First-principles data

crystal, space group, case, theory, magnetic moment [μB/atom]
Mn2B(100) surface, No. 140, 7.5 Å thick layer, r2SCAN meta-GGA, 1.5